Computed values

LaCuSbO [P4/nmm] by r2SCAN meta-GGA → volume per atom 21 Å3/atom
Hg₂CdSe₃ [Imm2] by r2SCAN+rVV10 → volume per atom 29 Å3/atom
CaZn₅ [P6/mmm] by r2SCAN+rVV10 → volume per atom 17 Å3/atom
Ca6Bi3O2 [I4/mmm] by r2SCAN+rVV10 → volume per atom 26 Å3/atom